DFT results

harmonic transition-state theory on r²SCAN+rVV10//rev-vdW-DF2 run on reaction Ru(MeCp)2* → Ru(cyclo[C(CH2)CHCHCHCH])(MeCp)* + H* on Ru(0001) precovered with 1.3 (MeCp) per nm², 1.59 nm² surface supercell (remark: the same calculation in rev-vdW-DF2 missed its lab check on clean surfaces' barriers; any barrier to entering the layer is left out; may be too fast, as any rise to the separated fragments isn't counted) finished: log10 of the reactive sticking probability at 300 °C, assuming no blocking by the layer = 0.0
harmonic transition-state theory on rev-vdW-DF2 run on reaction AlH3(N(CH3)3)* → AlH3* + N(CH3)3* on Al-terminated θ-CuAl2(001) precovered with 3.3 (Cp) per nm², 1.83 nm² surface supercell (remark: this method missed its lab check on clean surfaces' barriers; the barrier may be far too high, as the path may not begin at the reactant's lowest pose; the saddle has no imaginary mode on a rigid slab; the surface itself rearranges; the layer rearranges into a higher form than its reference, and a lower one may exist; the search may have missed a lower arrangement of the layer; any barrier to entering the layer is left out; may be too fast, as any rise to the separated fragments isn't counted) finished: log10 of the reactive sticking probability at 300 °C, assuming no blocking by the layer = -5.8
harmonic transition-state theory on optB88-vdW//rev-vdW-DF2 run on reaction Rh(hfac)(CO)2* → Rh(CO)2* + hfac* on Rh(111) precovered with 23.5 B per nm², 1.57 nm² cell, hfac: hexafluoroacetylacetonate (remark: the same calculation in rev-vdW-DF2 missed its lab check on clean surfaces' barriers; the layer has a lower arrangement that the search missed; the saddle has no imaginary mode on a rigid slab; the surface itself rearranges; the search may have missed a lower arrangement of the layer; DFT didn't follow the whole path; an earlier saddle may be higher; may be too fast, as any rise to the separated fragments isn't counted) finished: log10 of the reactive sticking coefficient at 300 °C = 0.0
harmonic transition-state theory on r²SCAN+rVV10//rev-vdW-DF2 run on the reaction MoOCl4* → MoOCl3* + Cl* on Si-terminated tetragonal MoSi2(112) precovered with 7.3 H per nm², 1.24 nm² cell (remark: the same calculation in rev-vdW-DF2 missed its lab check on clean surfaces' barriers; the saddle has no imaginary mode on a rigid slab; the surface itself rearranges; the layer rearranges into a higher form than its reference, and a lower one may exist; any barrier to entering the layer is left out; may be too fast, as any rise to the separated fragments isn't counted) finished: log10 of the reactive sticking probability at 300 °C, assuming no blocking by the layer = 0.0
harmonic transition-state theory on RPBE//rev-vdW-DF2 run on dissociation HCHO* → CH2* + O* on the Mo(110) surface precovered with 1.1 toluene molecules per nm², 1.75 nm² surface supercell (remark: any barrier to entering the layer is left out) finished: log10 of the reactive sticking probability at 300 °C, assuming no blocking by the layer = 0.0
harmonic transition-state theory on r²SCAN+rVV10//rev-vdW-DF2 run on the reaction AlH(CH3)2* → AlH(CH3)* + CH3* on Al-terminated γ-TiAl(110) precovered with 10.2 CH3 per nm², 1.37 nm² cell (remark: the same calculation in rev-vdW-DF2 missed its lab check on clean surfaces' barriers; the layer has a lower arrangement that the search missed; the surface itself rearranges; the energy of spin polarization is rev-vdW-DF2's; the layer rearranges into a higher form than its reference, and a lower one may exist; may include a further rebuilding of the surface; the slab's lower magnetic state isn't used; may be too fast, as any rise to the separated fragments isn't counted) finished: log10 of the reactive sticking probability at 300 °C, assuming no blocking by the layer = -28.3
harmonic transition-state theory on r²SCAN+rVV10//rev-vdW-DF2 run on reaction Pt(CH3)2(CO)2* → Pt(CH3)2(CO)* + CO* on Si-terminated PtSi(011) (axes b < a < c) precovered with 2.5 H per nm², 1.58 nm² surface supercell (remark: the same calculation in rev-vdW-DF2 missed its lab check on clean surfaces' barriers; only an estimate, as no saddle converged; may be too fast, as any rise to the separated fragments isn't counted) finished: log10 of the reactive sticking probability at 300 °C, assuming no blocking by the layer = 0.0
harmonic transition-state theory on optB88-vdW//rev-vdW-DF2 run on the reaction SiHCl3* → SiCl3* + H* on Co/Si-terminated CoSi(100) precovered with 4.3 PF3 per nm², 1.17 nm² cell (remark: the same calculation in rev-vdW-DF2 missed its lab check on clean surfaces' barriers; may be too fast, as any rise to the separated fragments isn't counted) finished: log10 of the reactive sticking probability at 300 °C, assuming no blocking by the layer = -0.4
harmonic transition-state theory on RPBE//rev-vdW-DF2 run on reaction Al(CH3)2Cl* → Al(CH3)Cl* + CH3* on Al/Ni-terminated NiAl(110) precovered with 3.0 (EtCp) per nm², 1.64 nm² surface supercell (remark: may be too fast, as any rise to the separated fragments isn't counted) finished: log10 of the reactive sticking probability at 300 °C, assuming no blocking by the layer = -21.2
harmonic transition-state theory on optB88-vdW//rev-vdW-DF2 run on reaction SiH3N(CH3)2* → N(CH3)2* + SiH3* on Si-terminated C54-TiSi2(111) precovered with 3.7 N(CH3)2 per nm², 1.36 nm² surface supercell (remark: the same calculation in rev-vdW-DF2 missed its lab check on clean surfaces' barriers; the layer rearranges into a higher form than its reference, and a lower one may exist; the barrier may be far too high, as the top wasn't joined to the reactant; no saddle, as the path falls straight to the products; may be too fast, as any rise to the separated fragments isn't counted) finished: log10 of the reactive sticking probability at 300 °C, assuming no blocking by the layer = -11.7
harmonic transition-state theory on optB88-vdW//rev-vdW-DF2 run on BH2OC(CH3)(CHC(CH3)(O))* → acac* + BH2* on Ir(100), acac: acetylacetonate (remark: the same calculation in rev-vdW-DF2 missed its lab check on barriers; the barrier may be far too high, as the path may not begin at the reactant's lowest pose; a reactant or product has no intact minimum; further bonds break past the saddle) finished: log10 of the reactive sticking coefficient at 300 °C = 0.0
harmonic transition-state theory on optB88-vdW//rev-vdW-DF2 run on reaction AlH(CH3)2* → AlH(CH3)* + CH3* on Al-terminated RuAl(100) precovered with 3.1 (Cp) per nm², 1.61 nm² surface supercell (remark: the same calculation in rev-vdW-DF2 missed its lab check on clean surfaces' barriers; any barrier to entering the layer is left out; no saddle, and the path may rise further) finished: log10 of the reactive sticking probability at 300 °C, assuming no blocking by the layer = -3.6
harmonic transition-state theory on r²SCAN+rVV10//rev-vdW-DF2 run on reaction Ni(dmap)2* → Ni(CH3N(CH3)CH2C(CH3)O)(dmap)* + H* on Ni/Si-terminated NiSi(111) precovered with 3.9 I per nm², 1.54 nm² cell, dmap: 1-dimethylamino-2-propoxide (remark: the same calculation in rev-vdW-DF2 missed its lab check on clean surfaces' barriers; the saddle has no imaginary mode on a rigid slab; any barrier to entering the layer is left out; may be too fast, as any rise to the separated fragments isn't counted) finished: log10 of the reactive sticking probability at 300 °C, assuming no blocking by the layer = 0.0
harmonic transition-state theory on optB88-vdW//rev-vdW-DF2 run on splitting of surface-bound SiCl4 into adsorbed SiCl3 and one chlorine adatom on the silicon-terminated (10-12) face of NbSi2 precovered with 16.3 fluorine atoms per square nanometer, 1.53 nm² surface supercell (remark: the same calculation in rev-vdW-DF2 missed its lab check on clean surfaces' barriers; the layer has a lower arrangement that the search missed; the barrier may be too high, as the path starts above the reactants' lowest state; the surface itself rearranges; counts from the reactant's rearranged layer; the top may be too high, as its layer is in a higher form than the reactant's; may include a further rebuilding of the surface; may be too fast, as any rise to the separated fragments isn't counted) finished: log10 of the reactive sticking probability at 300 °C, assuming no blocking by the layer = -29.1
harmonic transition-state theory on optB88-vdW//rev-vdW-DF2 run on reaction HCl* → Cl* + H* on Si-terminated MnP-type RhSi(011) (axes b < a < c) precovered with 8.8 Cl per nm², 1.58 nm² surface supercell (remark: the same calculation in rev-vdW-DF2 missed its lab check on clean surfaces' barriers; the saddle has no imaginary mode on a rigid slab; any barrier to entering the layer is left out) finished: log10 of the reactive sticking probability at 300 °C, assuming no blocking by the layer = -5.9